- Sb2 Si1 (Pa-3, No. 205): PBE+D3 density of states within about 0.4 eV of the Fermi level 0.425 states/eV per atom
- C5 Ge2 Si5 (P3m1, No. 156), at 2 GPa: GFN1-xTB (tight binding) (remark: doubtful: it relaxed to a cell whose proportions differ from the given one's by over 8%) density of states within about 0.4 eV of the Fermi level 0.236 states/eV per atom
- ordered PdSe$_{1.5}$S$_{0.5}$ (P2$_{1}$, No. 4), +0.75% biaxial strain in the (001) plane: rev-vdW-DF2 density of states within about 0.4 eV of the Fermi level 0.301 states/eV per atom, mean in-plane stress, positive in tension 0.880 GPa
- Hf2Zr2TiS10 (R-3m): PBEsol density of states within about 0.4 eV of the Fermi level 0.305 states/eV per atom
- Hf1 N6 Nb2 Ta3 (P3m1, No. 156): PBE density of states within about 0.4 eV of the Fermi level 0.381 states/eV per atom
- pyrite-type OsS$_{2}$: BLYP (remark: doubtful) density of states within about 0.4 eV of the Fermi level 0.080 states/eV per atom
- Nb3MoO8 (C222), +0.75% uniaxial strain along [001]: PBE density of states within about 0.4 eV of the Fermi level 0.170 states/eV per atom
- Al5 In1 N5 Sb1 (P3m1, No. 156): LDA density of states within about 0.4 eV of the Fermi level 0.129 states/eV per atom
- C1 N2 Nb3 (Pmmn, No. 59), -3% biaxial strain in the (001) plane, other dimensions held: WC density of states within about 0.4 eV of the Fermi level 0.424 states/eV per atom
- ordered ReSe₁.₂₅S₀.₇₅ (Cm): vdW-DF-cx density of states within about 0.4 eV of the Fermi level 0.486 states/eV per atom
- Al1 Pt1 (P4/mmm, No. 123): LDA density of states within about 0.4 eV of the Fermi level 0.332 states/eV per atom
- N6 Nb1 Ta5 (Cm, No. 8), -2% uniaxial strain along [010]: PBE (remark: doubtful) density of states within about 0.4 eV of the Fermi level 0.113 states/eV per atom
- C4 Ta5 Ti3 (P3m1, No. 156), -2% biaxial strain in the (0001) plane: PBE density of states within about 0.4 eV of the Fermi level 0.623 states/eV per atom, energy relative to the unstrained cell 16.97 meV/atom, mean in-plane stress, positive in tension -10.06 GPa
- Mo1 Nb1 S1 Se3 (P3m1, No. 156): LDA density of states within about 0.4 eV of the Fermi level 0.420 states/eV per atom
- N1 V1 (P6$_{3}$mc, No. 186), on the lattice of MoN: r2SCAN density of states within about 0.4 eV of the Fermi level 0.526 states/eV per atom
- In2 N1 Sb1 (P3m1, No. 156): PBE (remark: doubtful) density of states within about 0.4 eV of the Fermi level 0.299 states/eV per atom
- Al10 Co1 Mo1 (R-3, No. 148), +1.6% biaxial strain in the (0001) plane: WC density of states within about 0.4 eV of the Fermi level 0.471 states/eV per atom
- Al1 Co1 (P6$_{3}$/mmc, No. 194), spins ferromagnetic: PBEsol density of states within about 0.4 eV of the Fermi level 0.896 states/eV per atom, spin polarisation near the Fermi level -26.62 %, largest spin moment on one atom 0.577 μB
- C4 Ta3 V1 (Cmmm, No. 65): LDA (VWN) density of states within about 0.4 eV of the Fermi level 0.386 states/eV per atom
- Ca2Ni6P5 (I4/mmm), -1.5% uniaxial strain along [001]: PBEsol density of states within about 0.4 eV of the Fermi level 0.535 states/eV per atom, energy relative to the unstrained cell 1.911 meV/atom, uniaxial stress, positive in tension -3.077 GPa
- Ga4 Mn1 (Im-3m, No. 229): PBE+rVV10L (remark: doubtful) density of states within about 0.4 eV of the Fermi level 0.348 states/eV per atom
- Co8SiGe3 (P-6m2), at 7.5 GPa: WC density of states within about 0.4 eV of the Fermi level 1.195 states/eV per atom
- Pt2Hg2O7 (Fd-3m), +2% uniaxial strain along [001], other dimensions held: PBE (remark: doubtful) density of states within about 0.4 eV of the Fermi level 0.512 states/eV per atom
- As3 B2 Sb1 (Cmc2$_{1}$, No. 36), at 16 GPa: PBE density of states within about 0.4 eV of the Fermi level 0.183 states/eV per atom
- C2 V3 (Pnma, No. 62): PBE density of states within about 0.4 eV of the Fermi level 0.613 states/eV per atom
- Pt1 Si8 Ti6 Zr1 (Pm, No. 6): optB88-vdW density of states within about 0.4 eV of the Fermi level 0.522 states/eV per atom
- ordered W$_{0.5}$Mo$_{0.5}$N (Imm2, No. 44), -2.4% uniaxial strain along [010]: PBEsol density of states within about 0.4 eV of the Fermi level 0.530 states/eV per atom
- C3 Hf1 N3 Ti5 (Pm, No. 6), +3% shear strain between [001] and [010]: PW91 density of states within about 0.4 eV of the Fermi level 0.323 states/eV per atom
- AlB5N3P3 (Amm2), at 6 GPa: PBE (remark: doubtful) density of states within about 0.4 eV of the Fermi level 0.125 states/eV per atom
- rhombohedral Bi (R-3m, No. 166): PBE+rVV10L (remark: doubtful) density of states within about 0.4 eV of the Fermi level 0.173 states/eV per atom
- pyrite-type OsSe$_{2}$: PBEsol density of states within about 0.4 eV of the Fermi level 0.082 states/eV per atom
- ZrMn6Al3As3 (P-6m2), +3% biaxial strain in the (0001) plane: PBEsol density of states within about 0.4 eV of the Fermi level 0.588 states/eV per atom, spin polarisation near the Fermi level -0.51 %, largest spin moment on one atom 2.078 μB, energy relative to the unstrained cell 26.03 meV/atom, mean in-plane stress, positive in tension 9.697 GPa